tetragonal potassium niobate, +5.4% shear deformation between [110] and [001] / DFT (LDA) / harmonic mean of the directional hole effective masses 1.443 m_e / strain energy per atom 10.30 meV per atom / shear stress 5.012 GPa
tetragonal NaClF [I4/mmm, #139], +1.6% (110) biaxial strain, out-of-plane dimension fixed / mBEEF / harmonic mean of the directional hole effective masses 1.980 m_e